DFT results

Y2Pt2Pd4B (I4/mmm), neutral interstitial H (H_{i}), 36-atom supercell, elemental reference states | PET-MAD-S 1.6 (machine-learned potential) | formation energy 0.60 eV
CuAl2Se3I (Cm), (010) slab, 7.8-Å-thick slab | r2SCAN+D3(BJ)-ATM | ionization energy 5.23 eV
CsNaHgTe2 (I-4m2), (100) slab, 4.8-Å-thick slab | GW (G0W0@r2SCAN) | theoretical band gap 3.11 eV
SrTl3 (Pm-3m), (111) slab, 11.3-Å-thick slab | optB88-vdW (remark: doubtful: the cells may differ in a second way, such as a distortion that only some of them made, so their differences needn't come from the stated change) | density of states within about 0.2 eV of the Fermi level 0.826 states/eV per atom